{"compound": "amorphous SiO2 surface carrying 4.1 × 10¹⁴ OH/cm²", "system": "band of the Si-O stretch of OH bonded to Si (mixed with the bend of OH bonded to Si; motion of the slab's own bonds; the higher in wavenumber of 2 such; one mode per cell) at the reacting site after the step O-H* + SiMe3(OMe) → O-SiMe2(OMe)* + CH4, lateral cell size 1.5 nm²", "method": "r²SCAN+rVV10", "remark": "one small patch, and a learned potential made the glass; the product may have lower forms", "mean length of the stretching bonds [Å]": 1.598, "Cartesian force constant between the bond's two atoms (along the bond) [eV/Å²]": 31.4, "share of the named motion in the band [%]": 63}